Calculated properties

amorphous InGaZnO4, Zn atom (bonded to 4 O at 1.99 to 2.03 Å), defect-free, quenched sample 7
functional: r2SCAN with semicore states
remark: such values missed their lab check; a learned potential made the glass
⁶⁷Zn NQCC (C_Q): -14.0 MHz

the gas-phase reaction AlHEt2 → AlEt2 + H
functional: ωB97M-V//PBE0-D3(BJ)
remark: not checked against measurements
BDE at 298 K: 361.1 kJ mol⁻¹
Gibbs energy change on reaction at 298 K and 1 bar: 329 kJ mol⁻¹
Gibbs energy change on reaction at 500 K and 1 bar: 307 kJ mol⁻¹
Gibbs energy change on reaction at 700 K and 1 bar: 284 kJ mol⁻¹

hydrogenated amorphous silicon, with 10% H (modelled as H12Si108), reaction Si-Si + H2 → Si-H + H-Si of one molecule with one Si-Si bond, at one 2.43 Å bond picked for a low product, with the attacked Si bonded to 4 Si, and the leaving Si to 4 Si at angles of 62°, 91° and 119° to the bond, at the transition state
functional: r2SCAN+rVV10
remark: a learned potential made the glass; the highest of 2 saddles; a higher saddle may lie on the way
imaginary frequency (rest of the glass fixed): 269 cm^-1
interatomic distance between the attacked and leaving silicon atoms: 3.60 Å
Si···H separation of the attacked centre and the guest molecule's attacking atom: 1.84 Å
internuclear distance r between the attacking and transferred H atoms of the molecule: 0.83 Å
separation between the departing silicon and the hydrogen being transferred: 2.62 Å

amorphous Si3N4 with areal densities of 4.3 × 10¹⁴ NH2/cm² and 4.3 × 10¹⁴ NH/cm², surface Si atom (bonded to 4 N; 3.5 Å below the adsorbate-free surface's top heavy atom) beside reacted HfBr4 (split into Br3Hf (on N) and Br (on Si)), coverage 0.86 per nm²
functional: r2SCAN on r2SCAN+rVV10 geometries
remark: one small patch, and a learned potential made the glass; the surface is metastable, as it has a lower form; other products may be lower
ground-state Bader charge of Si: 3.06 e
Si Bader charge (core-hole state, incl. hole charge): 2.97 e